DFT results

low quartz (SiO2), sulfur–zirconium defect pair (SO–ZrSi), net spin 0 μB at charge +2 and 1 μB at charge +1, in a metastable form at charge +1 by HSE (remark: it has rearranged away from the named sites; a lower electronic state was found; one vibration describes it poorly; such values missed their lab check) -> HR factor, q = +2, starting at the q = +1 geometry 75, effective phonon frequency ħΩ for charge state +2 in the +2/+1 configuration coordinate diagram 34 meV, HR factor, q = +1, starting at the q = +2 geometry 190, effective phonon frequency ħΩ for charge state +1 in the +2/+1 configuration coordinate diagram 18 meV